First-principles data

free-standing ZrO$_2$ slab (parent phase: tetragonal P42/nmc, orientation: (101), cation layers: 6), Miller indices based on a 3.6 × 3.6 × 5.2 Å unit cell, unpassivated, 1 Ba_Zr + 1 V_O per 45 Å² cell, Ba in the first subsurface cation layer / PBEsol on r²SCAN+rVV10 geometries (remark: the same calculation in r2SCAN+rVV10 missed its lab check; includes the doped film's leaving its phase with the dopants in the middle) / segregation energy from the film's middle (negative if favorable): -0.459 eV per Ba